Calculated properties

crystal & symmetry & case & functional & remark & result \\
\hline
Zn₂LaBiO₆ & #148 & - & HSE06 & - & calculated energy gap 3.46 eV \\
AgAuS & Ima2 & - & PBEsol+D3(BJ) & doubtful: it includes the strain energy of another functional's geometry & formation energy per atom 0.07 eV/atom \\
HfZrCu₂Ga₂ & #187 & under uniaxial strain of -0.5% in the [0001] direction & HSE06 & - & average DOS within approximately ±0.4 eV of the Fermi level 0.513 states/eV per atom; ΔE vs. the undeformed cell 0.244 meV atom⁻¹; uniaxial normal stress (compression negative) -0.474 GPa \\
Pb₃CdSeTe₃ & #8 & +2% biaxial strain parallel to (001) & PBEsol & - & average volume per atom 31.1 Å³/atom \\